Calculated properties

B2 PdCu (space group Pm-3m)
functional: DFT-r2SCAN
K0: 174 GPa

Pt4BeZn3 (space group P4/mmm, no. 123)
functional: DFT-r2SCAN
K0: 205 GPa

GaSiS3 (space group P-31m, no. 162)
functional: r2SCAN+rVV10
K0: 41 GPa

Mg4In2N (space group I41/amd, no. 141)
functional: DFT-r2SCAN
K0: 66 GPa

RhV2S4 (space group C2/m, no. 12)
functional: DFT-r2SCAN
K0: 95 GPa

ScTe (space group P63/mmc)
functional: r2SCAN+rVV10
K0: 71 GPa

MgV2O5 (space group Cmcm)
functional: r2SCAN+U+rVV10
K0: 114 GPa

Co5Ga6 (space group Immm, no. 71)
functional: DFT-PBEsol
K0: 178 GPa